Computed values

[PET-MAD-S 1.6+D3(BJ) (machine-learned potential)] ordered Sb₂S₀.₅Se₀.₅Te₂ (space group No. 8): G_Hill = 18.79 GPa, E_Hill = 47.42 GPa, VRH Poisson's ratio = 0.262
[PET-OMat-S (machine-learned potential)] Hf4Ni (space group Ibam): G_Hill = 31.16 GPa, E_Hill = 85.17 GPa, VRH Poisson's ratio = 0.367, longitudinal wave velocity of the polycrystalline aggregate = 3.387 km s⁻¹, isotropic aggregate V_S = 1.555 km s⁻¹, Debye temperature Θ_D from the average sound velocity = 192.5 K
[PET-OMAD-S (machine-learned potential)] iridium lithium copper germanide (Ir₈Li₃CuGe₄) (space group No. 139): G_Hill = 86.09 GPa, E_Hill = 225.5 GPa, elastic stiffness constant C11 = 321.3 GPa, elastic stiffness constant C12 = 157.2 GPa, elastic stiffness constant C13 = 131.2 GPa, elastic stiffness constant C33 = 298.2 GPa
[MACE-MPA-0 (machine-learned potential)] MnBaS₂O₈ (space group No. 148): G_Hill = 28.41 GPa, E_Hill = 71.47 GPa, elastic stiffness constant C11 = 95.17 GPa, elastic stiffness constant C12 = 31.57 GPa, elastic stiffness constant C13 = 33.06 GPa, elastic stiffness constant C33 = 64.07 GPa
[MACE-MPA-0 (machine-learned potential)] Fe₅Hg intermetallic (space group No. 65): G_Hill = 61.03 GPa, E_Hill = 162.6 GPa, VRH Poisson's ratio = 0.332, longitudinal wave velocity of the polycrystalline aggregate = 4.945 km s⁻¹, isotropic aggregate V_S = 2.480 km s⁻¹, Debye temperature Θ_D from the average sound velocity = 348.8 K
[SevenNet-0 (machine-learned potential)] AgCu7 (space group P-6m2): G_Hill = 19.36 GPa, E_Hill = 54.87 GPa, elastic stiffness constant C11 = 158.4 GPa, elastic stiffness constant C12 = 112.5 GPa, elastic stiffness constant C13 = 58.63 GPa, elastic stiffness constant C33 = 219.7 GPa
[PET-OMat-S (machine-learned potential)] CoPdZrSi2 (space group F222), F222 order: G_Hill = 70.44 GPa, E_Hill = 184.9 GPa, maximum phonon frequency at Γ (simulation cell) = 492.0 cm-1, energy relative to the I4̄m2 ordering = -17.24 meV per atom, VRH Poisson's ratio = 0.312, longitudinal wave velocity of the polycrystalline aggregate = 6.060 km s⁻¹
[DFT (PBEsol)] cesium indium cadmium chloride (CsInCdCl₆) (space group No. 149): G_Hill = 6.15 GPa, E_Hill = 16.44 GPa, elastic stiffness constant C11 = 31.30 GPa, elastic stiffness constant C12 = 16.35 GPa, elastic stiffness constant C13 = 11.51 GPa
[MACE-MPA-0 (machine-learned potential)] In₃AgP₂Se₂ (space group No. 115): G_Hill = 17.37 GPa, E_Hill = 46.77 GPa, elastic stiffness constant C11 = 82.03 GPa, elastic stiffness constant C12 = 27.27 GPa, elastic stiffness constant C13 = 42.63 GPa, elastic stiffness constant C33 = 66.94 GPa
[SevenNet-l3i5 (machine-learned potential)] YMg₂PO₆ (space group No. 146): G_Hill = 74.99 GPa, E_Hill = 194.6 GPa, elastic stiffness constant C11 = 283.7 GPa, elastic stiffness constant C12 = 126.6 GPa, elastic stiffness constant C13 = 93.98 GPa, elastic stiffness constant C33 = 253.0 GPa
[PET-OMat-S+D3(BJ) (machine-learned potential)] ordered Cd₀.₂Mg₀.₄Zn₀.₄Se₀.₂Te₀.₈ (space group No. 8): G_Hill = 15.31 GPa, E_Hill = 41.03 GPa, VRH Poisson's ratio = 0.340, longitudinal wave velocity of the polycrystalline aggregate = 3.601 km s⁻¹, isotropic aggregate V_S = 1.773 km s⁻¹, Debye temperature Θ_D from the average sound velocity = 190.6 K
[rVV10] C₆H₂₃N₃NiO₇Se (space group No. 2): G_Hill = 7.37 GPa, E_Hill = 19.71 GPa, maximum local spin moment = 1.567 μ_B, VRH Poisson's ratio = 0.338